First-principles data

Within r²SCAN, In4P3Te (space group Pm-3m) is found to have an average volume per atom of 23 Å^3/atom.